Calculated properties

| Crystal | Symmetry | Case | Theory | Surface energy γ [J/m²] |
|---|---|---|---|---|
| ordered HgSe$_{0.5}$S$_{0.5}$ | P-4m2 | (112) facet | r2SCAN | 0.21 |
| niobium aluminum nitride Nb$_3$Al$_2$N | P4$_1$32 | (221) facet | r2SCAN | 2.25 |
| YIrAl | Pnma | (100) surface | r2SCAN | 1.53 |
| Hf2SnN MAX phase | P63/mmc | (20-23) surface | PBEsol | 1.56 |
| MnGe$_2$Se$_4$ | C2/m | (20-1) facet | r2SCAN+rVV10 | 0.33 |
| NaZnAs | P4/nmm | (001) surface | r2SCAN | 0.26 |
| ZnAl$_2$ intermetallic | P-3m1 | (01-11) facet | r2SCAN | 0.79 |
| titanium tantalum nitride TiTaN | P2/m | (102) facet | r2SCAN | 2.54 |